Simulation summary

Q: What does rev-vdW-DF2//r²SCAN+rVV10 give for the reaction Al* + 3 F* + 2 Hhfac(g) → AlF(hfac)2(g) + 2 HF(g) at the added Al atom (originally bonded to 5 F) on α-AlF3(01-12) with a single AlF3 ad-unit (cell area 1.92 nm²) (remark: r2SCAN+rVV10 missed its lab check on which materials etch)?
A: The overall reaction energy per atom removed is 2.02 eV.

Q: What does RPBE//r²SCAN+rVV10 give for the reaction Zn* + 2 Cl* + NMe3(g) → Zn vacancy + ZnCl2(NMe3)(g) at a top Zn atom (originally bonded to 4 Cl) on δ-ZnCl2(100) (1.82 nm² cell) (remark: not checked against measurements)?
A: The overall reaction energy per atom removed is 0.59 eV.

Task: estimate the r²SCAN+rVV10 result for the etch reaction MgCl2(s) + 2 HCOOH(g) → Mg(HCOO)2(g) + 2 HCl(g) of periodic bulk crystal of MgCl2 [R-3m].
Answer: overall reaction energy per atom removed 2.23 eV

Q: What does r²SCAN+rVV10 give for the reaction Hf* + 4 F* + pyridine(g) → Hf vacancy + HfF4(py)(g) (py = pyridine) at a top Hf atom (originally bonded to 6 F) on amorphous form of HfF4 (cell area 1.39 nm²) (remark: not checked against measurements; one site of one small amorphous model)?
A: The overall reaction energy per atom removed is 1.80 eV.

Q: What does HSE06-D3(BJ)//r²SCAN+rVV10 give for the reaction Zr* + 4 F* + 4 HI(g) → Zr vacancy + ZrI4(g) + 4 HF(g) at a top Zr atom (originally bonded to already come out onto the surface, 6.4 Å from its site, and has 6 F) on surface-fluorinated monoclinic ZrO2(-111) (F coverage: 18.0 atoms/nm²) (rebuilt surface structure, A_cell = 1.33 nm²) (remark: r2SCAN+rVV10 missed its lab check on which materials etch; the surface has many rebuilt forms, and lower ones may exist; the surface is metastable, as it has a lower form)?
A: The overall reaction energy per atom removed is 3.20 eV.

Task: estimate the RPBE//r²SCAN+rVV10 result for the reaction La* + 3 F* + 2 H2(g) → La vacancy + LaH2F(g) + 2 HF(g) at a top La atom (originally bonded to 9 F) on LaF3(0001) (1.33 nm² cell) (remark: r2SCAN+rVV10 missed its lab check on which materials etch).
Answer: overall reaction energy per atom removed 7.90 eV

Q: What does ωB97M-V//r²SCAN+rVV10 give for the reaction Co* + 2 Cl* + H2(g) → Co vacancy + CoHCl(g) + HCl(g) at a top Co atom (originally bonded to 5 Cl) on (10-14)-oriented CoCl2 surface (cell area 1.49 nm²) (remark: r2SCAN+rVV10 missed its lab check on which materials etch; a structure isn't fully relaxed)?
A: The overall reaction energy per atom removed is 4.68 eV.

Task: estimate the r²SCAN+rVV10 result for the reaction Hf* + 4 F* + 4 CH3OH(g) → Hf vacancy + Hf(OCH3)4(g) + 4 HF(g) at a top Hf atom (originally bonded to 5 F and 1 O) on a-HfO2 surface, F surface density 6.7 nm⁻² (cell area 1.19 nm²) (remark: this method missed its lab check on which materials etch; one patch of a glass that a learned potential made; the surface is metastable, as it has a lower form).
Answer: overall reaction energy per atom removed 6.20 eV

Task: estimate the r²SCAN+rVV10 result for the reaction Al* + 3 F* + Ga(NMe2)3(g) → Al vacancy + AlF2(NMe2)(g) + GaF(NMe2)2(g) at a top Al atom (originally bonded to 3 O and 3 F) on fluorinated α-Al2O3(0001), with 15.3 F per nm² (1.37 nm² cell) (remark: this method missed its lab check on which materials etch).
Answer: overall reaction energy per atom removed 5.01 eV

Q: What does HSE06-D3(BJ)//r²SCAN+rVV10 give for the etch reaction MgF2(s) + DME(g) → MgF2(DME)(g) (DME = 1,2-dimethoxyethane) of periodic bulk crystal of MgF2 [P42/mnm] (remark: only r2SCAN+rVV10 has a lab check's verdict)?
A: The overall reaction energy per atom removed is 2.55 eV.

Q: What does RPBE//r²SCAN+rVV10 give for the reaction Ga* + 3 F* + Hhfac(g) → Ga vacancy + GaF2(hfac)(g) + HF(g) at a top Ga atom (originally bonded to 5 F) on amorphous form of GaF3 (cell area 1.39 nm²) (remark: r2SCAN+rVV10 missed its lab check on which materials etch; one site of one small amorphous model)?
A: The overall reaction energy per atom removed is 1.18 eV.

Task: estimate the rev-vdW-DF2//r²SCAN+rVV10 result for the etch reaction ZnF2(s) + CH4(g) → ZnF(CH3)(g) + HF(g) of periodic bulk crystal of ZnF2 [P42/mnm] (remark: only r2SCAN+rVV10 has a lab check's verdict).
Answer: overall reaction energy per atom removed 2.72 eV

Q: What does rev-vdW-DF2//r²SCAN+rVV10 give for the reaction Zr* + 4 F* + 3 Sn(acac)2(g) → Zr vacancy + ZrF(acac)3(g) + 3 SnF(acac)(g) at a top Zr atom (originally bonded to 6 F) on (-111) crystal plane of beta-phase ZrF4, as a surface (cell area 1.80 nm²) (remark: r2SCAN+rVV10 missed its lab check on which materials etch)?
A: The overall reaction energy per atom removed is 1.33 eV.

Task: estimate the rev-vdW-DF2//r²SCAN+rVV10 result for the reaction Ba* + 2 F* + Hacac(g) → Ba vacancy + BaF(acac)(g) + HF(g) at a top Ba atom (originally bonded to 7 F) on (111)-oriented BaF2 surface (cell area 1.48 nm²) (remark: r2SCAN+rVV10 missed its lab check on which materials etch).
Answer: overall reaction energy per atom removed 5.29 eV

Q: What does HSE06-D3(BJ)//r²SCAN+rVV10 give for the etch reaction YF3(s) + 3 Hacac(g) → Y(acac)3(g) + 3 HF(g) of periodic bulk crystal of YF3 [Pnma] (remark: only r2SCAN+rVV10 has a lab check's verdict)?
A: The overall reaction energy per atom removed is 3.05 eV.

Q: What does RPBE//r²SCAN+rVV10 give for the reaction Zn* + 2 F* + 2 SiI4(g) → Zn vacancy + ZnI2(g) + 2 SiFI3(g) at a top Zn atom (originally bonded to 4 F and 1 O) on fluorinated w-ZnO(10-10) (11.9 F/nm²) (cell area 1.34 nm²) (remark: r2SCAN+rVV10 missed its lab check on which materials etch; the surface is metastable, as it has a lower form)?
A: The overall reaction energy per atom removed is -1.30 eV.

Q: What does HSE06-D3(BJ)//r²SCAN+rVV10 give for the reaction Sn* + 4 F* + HCOOH(g) → Sn vacancy + SnF3(HCOO)(g) + HF(g) at a top Sn atom (originally bonded to 5 O and 1 F) on fluorinated rutile SnO2(110) (9.3 F/nm²) (cell area 1.29 nm²) (remark: r2SCAN+rVV10 missed its lab check on which materials etch; sensitive to the slab's thickness)?
A: The overall reaction energy per atom removed is 5.56 eV.

Q: What does RPBE//r²SCAN+rVV10 give for the reaction In* + 3 F* + 3 Si(CH3)3(OCH3)(g) → In vacancy + In(OCH3)3(g) + 3 SiF(CH3)3(g) at a top In atom (originally bonded to 3 O and 3 F) on fluorine-terminated bixbyite-type In2O3(111) with a F surface density of 3.4 nm⁻² (cell area 1.78 nm²) (remark: r2SCAN+rVV10 missed its lab check on which materials etch)?
A: The overall reaction energy per atom removed is 3.19 eV.

Task: estimate the rev-vdW-DF2//r²SCAN+rVV10 result for the etch reaction ScF3(s) + HCl(g) → ScF2Cl(g) + HF(g) of periodic bulk crystal of ScF3 [Pm-3m] (remark: only r2SCAN+rVV10 has a lab check's verdict).
Answer: overall reaction energy per atom removed 3.43 eV

Q: What does ωB97M-V//r²SCAN+rVV10 give for the etch reaction InF3(s) + 3 C2H6(g) → In(C2H5)3(g) + 3 HF(g) of periodic bulk crystal of InF3 [R-3c] (remark: only r2SCAN+rVV10 has a lab check's verdict)?
A: The overall reaction energy per atom removed is 6.21 eV.

Task: estimate the rev-vdW-DF2//r²SCAN+rVV10 result for the reaction Li* + F* + CH4(g) → Li vacancy + Li(CH3)(g) + HF(g) at a top Li atom (originally bonded to 5 F) on (100)-oriented LiF surface (cell area 1.18 nm²) (remark: r2SCAN+rVV10 missed its lab check on which materials etch).
Answer: overall reaction energy per atom removed 6.42 eV

Task: estimate the rev-vdW-DF2//r²SCAN+rVV10 result for the reaction Ni* + 2 Cl* + Hacac(g) → NiCl(acac)(g) + HCl(g) at the added Ni atom (originally bonded to 4 Cl) on NiCl2(10-14) with one added NiCl2 unit (1.44 nm² cell) (remark: r2SCAN+rVV10 missed its lab check on which materials etch).
Answer: overall reaction energy per atom removed 0.91 eV

Task: estimate the HSE06-D3(BJ)//r²SCAN+rVV10 result for the reaction Ga* + 3 F* + SiBr4(g) → Ga vacancy + GaF2Br(g) + SiFBr3(g) at a top Ga atom (originally bonded to 3 F and 2 O) on fluorine-passivated β-Ga2O3(010) with 11.6 fluorine atoms per nm² (cell area 1.37 nm²) (remark: r2SCAN+rVV10 missed its lab check on which materials etch; the surface is metastable, as it has a lower form).
Answer: overall reaction energy per atom removed 3.31 eV